First-principles data

When FeSbSe [No. 14] is calculated with optB88-vdW, the density is 7.70 g/cm³ and the energy above competing phases is -70 meV/atom. In the lab, FeSbSe (P21/c) shows a density of 7.65 g/cm³ (arsenopyrite type, 298 K, X-ray density).
When Cd$_{3}$(CO$_{3}$)$_{2}$(10-14) surface [No. 167] is calculated with DFT-r2SCAN, the surface energy is 0.14 J/m².
We ran DFT-r2SCAN on HgCdSi2As4 [Pc] and found that its density is 5.77 g/cm³, its energy above competing phases is 24 meV/atom and its cohesive energy is 2.91 eV/atom.
We ran DFT-r2SCAN on AcAlN$_{2}$ [No. 59] and found that its volume is 14.2 Å³ per atom.
We ran the study of adsorption in BEEF-vdW (on RPBE's structures) on ScTaC$_{2}$(10-14) surface [No. 166] (slab: large) and found that its spread of the adsorption energy of H over BEEF-vdW's ensemble is 0.10 eV.
We ran DFT-r2SCAN on a (100) slab of calciolangbeinite (K$_{2}$Ca$_{2}$(SO$_{4}$)$_{3}$) [No. 19] and found that its surface energy is 0.56 J/m².
When PtRhSbTe$_{3}$(100) surface [No. 4] is calculated with r²SCAN+rVV10, the surface energy is 0.70 J/m².
When Nb$_{13}$N$_{16}$ [No. 223] is calculated with a learned potential, on slabs that it relaxed and DFT didn't, the mean surface energy of the equilibrium shape, from slabs that a learned potential relaxed and DFT didn't is 1.88 J/m², the share of the equilibrium shape on its main form of face, from slabs that a learned potential relaxed and DFT didn't is 81 %, the flatness of the equilibrium shape, from slabs that a learned potential relaxed and DFT didn't is 1, the elongation of the equilibrium shape, from slabs that a learned potential relaxed and DFT didn't is 1 and the sphericity of the equilibrium shape, from slabs that a learned potential relaxed and DFT didn't is 0.85.
We ran DFT-r2SCAN on CsBaBi$_{2}$Nb$_{3}$O$_{12}$ [No. 155] and found that its theoretical least direct gap is 4.08 eV.
We ran HSE06 with spin-orbit coupling where it matters, averaged at 300 K, over all directions on CdSiP$_{2}$ chalcopyrite and found that its mean hole mass in HSE06 is 0.45 mₑ. Experiment gives CdSiP2 (I-42d) a hole mass of 0.7 m_e (chalcopyrite).
We ran r²SCAN+D4 on RhMoTe$_{4}$ [No. 12] and found that its volume is 25.1 Å³ per atom.
We ran HSE06+TS (on r²SCAN+rVV10's structures, with its gain from restacking) on Nb$_{5}$S$_{8}$F$_{2}$ [No. 160] (scheme: MBD-FI, parts: layers) and found that its exfoliation energy in HSE06+TS is 15.7 meV/Å².
We ran r²SCAN+rVV10 on Nb$_{2}$W$_{2}$O$_{11}$(001) surface [No. 12] and found that its semilocal ionisation energy is 9.08 eV and its semilocal electron affinity is 6.85 eV.
We ran G0W0 with the Bethe-Salpeter equation (from r²SCAN) on AgVWO$_{6}$ [No. 2] and found that its energy of the lowest direct exciton by G0W0 and the Bethe-Salpeter equation is 2.18 eV.
When Fe$_{4}$N$_{3}$(101) surface [No. 139] is calculated with DFT-r2SCAN, the surface energy is 1.54 J/m².
We ran DFT-r2SCAN on PtIr$_{2}$O$_{6}$ [No. 136] and found that its bulk modulus is 280 GPa.
When the neutral point defect Va$_\text{N}$ in Ti$_{2}$W$_{3}$N$_{5}$ [No. 8] is calculated with DFT-r2SCAN, the change of the net moment by a vacancy is 0.00 μB.
When Ba$_{4}$Ir$_{6}$O$_{19}$ [No. 197] is calculated with r²SCAN+rVV10, the net moment is 0.00 μB per atom.
We ran DFT-r2SCAN on CuMnS$_{2}$ [No. 12] and found that its volume is 15.6 Å³ per atom.
We ran DFT-r2SCAN on Ca$_{3}$AgO(211) surface [No. 221] and found that its surface energy is 0.74 J/m².
We ran DFT-r2SCAN on YCoSi [No. 129] and found that its energy of formation is -0.71 eV per atom.
We ran DFT-r2SCAN on Ga$_{3}$AsS$_{3}$ [No. 31] and found that its density is 4.00 g/cm³, its energy above competing phases is 20 meV/atom and its cohesive energy is 3.58 eV/atom.
We ran DFT-r2SCAN on Co$_{2}$Ge [No. 63] and found that its largest atomic moment is 1.53 μB, its magnetisation is 0.94 T, its size of the spin polarisation at Fermi level is 43 % and its lead of parallel spins over the best other order is 79.6 meV per magnetic atom.
We ran RPA, on RPBE's structures on Rh$_{2}$AuZn$_{2}$(001) surface [No. 51] (sites: 1) and found that its adsorption energy of OH in the RPA is 1.16 eV.